DFT results

r2SCAN meta-GGA predicts that FK2O3Ta in I4mm has a mean K Bader volume of 18.6 Å^3, a mean Ta Bader volume of 9.2 Å^3, a mean O Bader volume of 14.8 Å^3 and a mean F Bader volume of 15.8 Å^3.
r2SCAN meta-GGA predicts that GaIrRhV in I-4m2 has a mean V Bader volume of 9.1 Å^3, a mean Rh Bader volume of 15.9 Å^3, a mean Ir Bader volume of 18.8 Å^3 and a mean Ga Bader volume of 11.0 Å^3.
r2SCAN+rVV10 predicts that RbTl2U3Se8 in Cm has a mean Rb Bader volume of 29.6 Å^3, a mean Tl Bader volume of 36.1 Å^3, a mean U Bader volume of 20.7 Å^3 and a mean Se Bader volume of 37.6 Å^3.
r2SCAN+rVV10 predicts that Cs2BeSnSe4 in Fddd has a mean Cs Bader volume of 39.9 Å^3, a mean Be Bader volume of 2.5 Å^3, a mean Sn Bader volume of 20.1 Å^3 and a mean Se Bader volume of 40.9 Å^3.
r2SCAN meta-GGA predicts that Mo2RhTi8 in C2/m has a mean Ti Bader volume of 12.7 Å^3, a mean Mo Bader volume of 24.4 Å^3 and a mean Rh Bader volume of 27.5 Å^3.
r2SCAN+U+rVV10 predicts that Rb2InTiCl6 in P21/c has a mean Rb Bader volume of 28.1 Å^3, a mean In Bader volume of 28.5 Å^3, a mean Ti Bader volume of 9.6 Å^3 and a mean Cl Bader volume of 33.1 Å^3.
r2SCAN meta-GGA predicts that Au2La2Pt15 in R-3m has a mean La Bader volume of 19.6 Å^3, a mean Pt Bader volume of 17.4 Å^3 and a mean Au Bader volume of 18.0 Å^3.
r2SCAN meta-GGA gives Ag4Ba2Ca3 in P21/c a mean Ba Bader volume of 32.2 Å^3, a mean Ca Bader volume of 17.5 Å^3 and a mean Ag Bader volume of 42.3 Å^3.
r2SCAN meta-GGA gives La6Zn5In in Cmmm a mean La Bader volume of 26.0 Å^3, a mean Zn Bader volume of 27.4 Å^3 and a mean In Bader volume of 34.3 Å^3.
r2SCAN+rVV10 gives O6Sb2U in C2/m a mean U Bader volume of 14.6 Å^3, a mean Sb Bader volume of 18.3 Å^3 and a mean O Bader volume of 13.5 Å^3.
r2SCAN meta-GGA predicts that Mo3Ru in Pm-3n has a mean Mo Bader volume of 14.6 Å^3 and a mean Ru Bader volume of 17.1 Å^3.
r2SCAN meta-GGA gives CoMn2Sn in Imm2 a mean Mn Bader volume of 13.0 Å^3, a mean Co Bader volume of 14.4 Å^3 and a mean Sn Bader volume of 20.0 Å^3.
r2SCAN meta-GGA predicts that Au2LaSn2 in P4/nmm has a mean La Bader volume of 24.6 Å^3, a mean Au Bader volume of 26.3 Å^3 and a mean Sn Bader volume of 22.7 Å^3.
r2SCAN meta-GGA predicts that Pt2HfGa in P63/mmc has a mean Pt Bader volume of 21.2 Å^3, a mean Hf Bader volume of 13.0 Å^3 and a mean Ga Bader volume of 12.6 Å^3.
r2SCAN meta-GGA predicts that In2LaPb in P4/mmm has a mean La Bader volume of 24.0 Å^3, a mean In Bader volume of 28.4 Å^3 and a mean Pb Bader volume of 31.7 Å^3.
r2SCAN meta-GGA predicts that Ba8La in I4/mmm has a mean Ba Bader volume of 59.3 Å^3 and a mean La Bader volume of 90.0 Å^3.
r2SCAN meta-GGA predicts that B3Eu2Na3O9 in Amm2 has a mean Na Bader volume of 8.6 Å^3, a mean Eu Bader volume of 14.4 Å^3, a mean B Bader volume of 1.6 Å^3 and a mean O Bader volume of 15.2 Å^3.
r2SCAN meta-GGA predicts that MoNb14Pd in P4/mmm has a mean Nb Bader volume of 17.3 Å^3, a mean Mo Bader volume of 19.1 Å^3 and a mean Pd Bader volume of 20.7 Å^3.
r2SCAN meta-GGA predicts that barium superoxide in C2/c has a mean Ba Bader volume of 22.9 Å^3 and a mean O Bader volume of 12.3 Å^3.
r2SCAN meta-GGA predicts that BiInNb2Rh2 in I-42d has a mean Nb Bader volume of 16.3 Å^3, a mean Rh Bader volume of 21.5 Å^3, a mean In Bader volume of 20.2 Å^3 and a mean Bi Bader volume of 24.8 Å^3.
r2SCAN meta-GGA predicts that Ag6BaLa5 in Cmmm has a mean Ba Bader volume of 27.6 Å^3, a mean La Bader volume of 25.4 Å^3 and a mean Ag Bader volume of 31.5 Å^3.
r2SCAN meta-GGA predicts that B4NbV in P6/mmm has a mean Nb Bader volume of 11.2 Å^3, a mean V Bader volume of 8.1 Å^3 and a mean B Bader volume of 7.9 Å^3.
r2SCAN meta-GGA predicts that La2MnSi2 in C2/m has a mean La Bader volume of 24.7 Å^3, a mean Mn Bader volume of 16.5 Å^3 and a mean Si Bader volume of 26.7 Å^3.
r2SCAN+U gives 4H-barium manganite a mean Ba Bader volume of 21.1 Å^3, a mean Mn Bader volume of 6.7 Å^3 and a mean O Bader volume of 12.0 Å^3.
r2SCAN+rVV10 predicts that C17H17BrO5 in P21 has a mean C Bader volume of 8.7 Å^3, a mean H Bader volume of 6.3 Å^3, a mean O Bader volume of 16.0 Å^3 and a mean Br Bader volume of 35.9 Å^3.
r2SCAN meta-GGA predicts that Ge4Ir3La2Ni in P-4m2 has a mean La Bader volume of 20.4 Å^3, a mean Ni Bader volume of 14.5 Å^3, a mean Ir Bader volume of 22.7 Å^3 and a mean Ge Bader volume of 15.5 Å^3.
r2SCAN+rVV10 predicts that BaBeCl4 in P21/m has a mean Ba Bader volume of 26.4 Å^3, a mean Be Bader volume of 1.8 Å^3 and a mean Cl Bader volume of 33.3 Å^3.
r2SCAN meta-GGA predicts that BeF4H4LiN in Pna21 has a mean Li Bader volume of 2.9 Å^3, a mean Be Bader volume of 1.3 Å^3, a mean N Bader volume of 15.3 Å^3, a mean H Bader volume of 2.5 Å^3 and a mean F Bader volume of 16.1 Å^3.
r2SCAN meta-GGA predicts that Se4Ta3 in P63/m has a mean Ta Bader volume of 14.5 Å^3 and a mean Se Bader volume of 25.4 Å^3.
r2SCAN meta-GGA predicts that SrMgInSn2 in I-4m2 has a mean Sr Bader volume of 22.2 Å^3, a mean Mg Bader volume of 8.0 Å^3, a mean In Bader volume of 31.4 Å^3 and a mean Sn Bader volume of 41.6 Å^3.
r2SCAN+rVV10 predicts that hörnesite (Mg3(AsO4)2·8H2O) has a mean Mg Bader volume of 4.6 Å^3, a mean H Bader volume of 1.7 Å^3, a mean As Bader volume of 7.4 Å^3 and a mean O Bader volume of 15.5 Å^3.
r2SCAN meta-GGA gives Ruddlesden–Popper Ag2La2O10Ti3 a mean Ag Bader volume of 18.9 Å^3, a mean La Bader volume of 17.2 Å^3, a mean Ti Bader volume of 6.7 Å^3 and a mean O Bader volume of 12.0 Å^3.